Simulation summary

DFT (PBEsol) gives the (100) surface of CoPt8 in I4/mmm (4.1 Å film) a mean density of states in a window of roughly ±0.2 eV centred on E$_{F}$ of 1.777 states/eV per atom and a maximum spin magnetic moment on a single atom of 2.081 μB.
HSE06 hybrid DFT predicts that the (001) Ag$_{5}$Al$_{6}$ surface in C2/m (13.3 Å thick layer) (remark: doubtful) has a mean density of states in a window of roughly ±0.2 eV centred on E$_{F}$ of 0.339 states/eV per atom.
HSE06 hybrid DFT gives the (001) surface of CaPdAs2 in Cmcm (4.6 Å film) a mean density of states in a window of roughly ±0.2 eV centred on E$_{F}$ of 0.382 states/eV per atom.
DFT (PBEsol) gives Nb$_{3}$WMo$_{2}$ in Cm a mean density of states in a window of roughly ±0.2 eV centred on E$_{F}$ of 0.577 states/eV per atom, a Hill-averaged shear modulus G$_{H}$ of 94.58 GPa, a modulus of elasticity (Hill average) of 250.3 GPa, a polycrystalline Poisson's ratio ν (Hill average) of 0.323, a v$_{L}$ (polycrystal) of 5.721 km/s and a polycrystalline shear wave velocity of 2.923 km/s.
DFT-LDA predicts that a (010) film of Ga (about 12 Å thick, with In for the outermost Ga) (remark: doubtful) has a mean density of states in a window of roughly ±0.2 eV centred on E$_{F}$ of 0.410 states/eV per atom.
r2SCAN+rVV10 gives the (100) YNiCuSi$_{2}$ surface in I$\bar{4}$m2 (7.9 Å thick layer) a mean density of states in a window of roughly ±0.2 eV centred on E$_{F}$ of 0.600 states/eV per atom.
DFT (PBEsol) gives the (11$\bar{2}$0) CaMgAu$_{2}$ surface in R$\bar{3}$m (4.7 Å thick layer) a mean density of states in a window of roughly ±0.2 eV centred on E$_{F}$ of 0.401 states/eV per atom.
DFT (PBEsol) predicts that the (110) AgInBi surface in F$\bar{4}$3m (7.2 Å thick layer) (remark: doubtful) has a mean density of states in a window of roughly ±0.2 eV centred on E$_{F}$ of 0.509 states/eV per atom.
r2SCAN meta-GGA gives the (10$\bar{1}$0) Nb$_{2}$Co$_{3}$Ge surface in P6$_{3}$/mmc (12.6 Å thick layer) a mean density of states in a window of roughly ±0.2 eV centred on E$_{F}$ of 1.078 states/eV per atom.
DFT (PBEsol) gives the (101) TiNb$_{2}$Ga$_{4}$ surface in I4/mmm (4.2 Å thick layer) a mean density of states in a window of roughly ±0.2 eV centred on E$_{F}$ of 0.801 states/eV per atom.
SOGGA gives IrRh$_{3}$ in Pmmm a mean density of states in a window of roughly ±0.2 eV centred on E$_{F}$ of 1.220 states/eV per atom and a Fermi velocity averaged over the Fermi surface of 4.332 10⁵ m/s.
HSE06 hybrid DFT predicts that the (100) YFePdSi$_{2}$ surface in I$\bar{4}$m2 (9.9 Å thick layer) has a mean density of states in a window of roughly ±0.2 eV centred on E$_{F}$ of 0.336 states/eV per atom, a spin polarization near E$_{F}$ of 24.29 % and a maximum spin magnetic moment on a single atom of 2.937 μB.
WC gives the (11$\bar{2}$0) Ba$_{2}$PdGe surface in R3m (4.5 Å thick layer) a mean density of states in a window of roughly ±0.2 eV centred on E$_{F}$ of 1.024 states/eV per atom.
HSE06 hybrid DFT gives the (001) Ir$_{4}$InSe$_{8}$ surface in F$\bar{4}$3m (5.3 Å thick layer) a mean density of states in a window of roughly ±0.2 eV centred on E$_{F}$ of 0.498 states/eV per atom.
DFT-LDA gives a (0001) film of Ta$_{2}$WCo$_{9}$ (≈12-Å-thick layer, film plane {111} in the underlying cubic frame) a mean density of states in a window of roughly ±0.2 eV centred on E$_{F}$ of 1.309 states/eV per atom.
optPBE-vdW predicts that the (100) surface of VPd5 in Cmmm (3.8 Å film) has a mean density of states in a window of roughly ±0.2 eV centred on E$_{F}$ of 1.070 states/eV per atom, a spin polarization near E$_{F}$ of 50.99 % and a maximum spin magnetic moment on a single atom of 0.931 μB.